With r2SCAN+rVV10, we obtain for atomic O adsorbed on hydroxylated wurtzite ZnO(10-10), with 3.0 terminal OH, 3.0 bridging OH and 3.0 H2O per nm² (areal density of adsorbates: 0.75 nm⁻²) (remark: at best metastable, as a reacted form is lower in r2SCAN+rVV10; a bond of the surface opens) an energy cost of deforming the surface to its adsorbed geometry of 3.19 eV, an interaction energy between the distorted adsorbate and distorted surface of -4.99 eV, a change in nonlocal dispersion energy on adsorption of -0.09 eV, a change in zero-point energy upon adsorption of 0.09 eV and a largest harmonic wavenumber of the adsorbed species of 927 cm^-1. With r2SCAN+rVV10, we obtain for the reaction N-H* + N-AlMe(OiPr)* → (N)2Al(OiPr)* + CH4 (later ligand exchange; following N-H* + AlMe2(OiPr) → N-AlMe(OiPr)* + CH4; the grafted Al is bonded to one N and one NH2 of the surface) on NH2- and H-covered AlN(10-10), each outermost Al bearing one NH2 and each outermost N one H (0.93 nm² simulation cell) (remark: may be largely strain) a zero-point energy correction to the reaction energy to the separated products of -0.06 eV. With RPBE//rev-vdW-DF2, we obtain for CHNH on Al/Sc-terminated Al3Sc(111) (remark: the same calculation in rev-vdW-DF2 missed its lab check) a formation energy (gas-phase references: CH4, NH3, H2) of 1.65 eV. Calculations on TiI4 adsorbed on Si-terminated C54-TiSi2(111) with detailed balance with unit sticking on optB88-vdW//rev-vdW-DF2 (remark: the same calculation in rev-vdW-DF2 missed its lab check on binding energies; some starts fell apart, so it may be short-lived) yield a log10(k_des/s⁻¹) at 200 °C of 2.8, a log10(k_des/s⁻¹) at 300 °C of 5.3 and a log10(k_des/s⁻¹) at 400 °C of 7.0. Calculations on VSi2 (#180) (Si-rich by 0.2 at.%) with PBEsol + transition-state theory with r2SCAN vibrations (remark: the same calculation in r2SCAN missed its lab check on diffusion in compounds; leaves out a mechanism that could be faster; a lower path may exist) yield an Ea(V, ∥ c, 300 °C) for net transport, non-tracer of 4.48 eV, a lg D of V parallel to c at 100 °C, mass-transport diffusivity rather than tracer diffusivity, D in cm² s⁻¹ of -64.1, a lg D of V parallel to c at 300 °C, mass-transport diffusivity rather than tracer diffusivity, D in cm² s⁻¹ of -42.8 and a lg D of V parallel to c at 400 °C, mass-transport diffusivity rather than tracer diffusivity, D in cm² s⁻¹ of -37.0. With optB88-vdW//rev-vdW-DF2, we obtain for the splitting of an adsorbed N2 molecule into 2 N adatoms on F-precovered Rh(111), F coverage 11.9 nm⁻² (periodic surface cell of 1.01 square nanometres) (remark: the same calculation in rev-vdW-DF2 missed its lab check on clean surfaces' barriers; the layer rearranges into a higher form than its reference, and a lower one may exist) an activation energy from the adsorbed reactant of 4.75 eV, a reverse reaction barrier with respect to separately adsorbed products of 3.28 eV, an Ea,app (from the gas-phase reactant) of 4.23 eV and a transition-state destabilisation relative to the clean surface, both energies referenced to the gas (positive = less stable) of 2.52 eV. Calculations on the gas-phase dissociative electron attachment e⁻ + TaCl3(OEt) → TaCl2(OEt) + Cl⁻ with PBE0-D3(BJ)//ωB97X-D3(BJ) (remark: not checked against measurements) yield a thermochemical reaction threshold ΔE(0 K) of 0.84 eV. Calculations on the reaction TiCpNCl2* → TiCpCl2* + N* on N/Ti-terminated TiN(100) with harmonic transition-state theory on optB88-vdW//rev-vdW-DF2 (remark: the same calculation in rev-vdW-DF2 missed its lab check on barriers; DFT didn't follow the whole path) yield a log10 of the rate constant of the forward reaction in s⁻¹ at 200 °C of -10.3, a log10 of the rate constant of the forward reaction in s⁻¹ at 300 °C of -6.5, a log10 of the rate constant of the forward reaction in s⁻¹ at 400 °C of -3.9 and a log10 of the reverse reaction rate per site in s⁻¹ at unit coverages and 300 °C of 8.9. With r2SCAN on HSE06 geometries, we obtain for a F_O-N_i pair in m-HfO2 (charge +1, spin 1/2, on the O site with 3 Hf at a mean 2.08 Å, about C1 symmetry, nucleus: O with 4 Hf at 2.13 to 2.27 Å, 2.77 Å from the atom with the most spin) (remark: this charge is never the stable one) a CQ(¹⁷O) of -0.83 MHz and a spin density integrated over the atom's Voronoi cell of 0.030 electrons. With r2SCAN+rVV10, we obtain for a free-standing (110) slab of tetragonal (P42/nmc) Hf0.5Zr0.5O2 with 6 cation layers (indexed with a = 3.6 Å, b = 3.6 Å, c = 5.2 Å, alternating Hf/Zr layers, coverage of 1 HCl per 26 Å² surface cell on each side) (remark: not checked against measurements; it may have no barrier to the lower form; sensitive to the arrangement of H; only metastable) an abs. face-to-face vacuum-level offset of 0.01 eV and a ΔIP vs. bare film (bulk VBM reference, mean of both surfaces) of -0.40 eV. Calculations on the reaction CH3CH2CH2CH2* → CH3CH2CHCH2* + H* on Ir(211) with optB88-vdW//rev-vdW-DF2 (remark: the same calculation in rev-vdW-DF2 missed its lab check) yield an activation energy from the adsorbed reactant of 0.26 eV. With DFT (r2SCAN), we obtain for an In atom (with a share of the trapped electrons; neighbours O at 2.12, 2.26, 2.29 and 2.48 Å; nearest metal In at 2.89 Å; 1.85 Å from the defect) at an O vacancy (charge 0; the missing O was bonded to 2 In and 1 Ga; nearest metals In at 1.9 Å, In at 2.0 Å, Ga at 2.9 Å, Zn at 3.9 Å and Zn at 4.0 Å) in a-InGaZnO4 (low density, 5.53 g/cc) (remark: such values missed their lab check, which had only other elements; a learned potential made the glass; the sign means little, as η is near 1) a ¹¹⁵In NMR quadrupolar coupling parameter C_Q of 314 MHz and a η (EFG) of 0.92.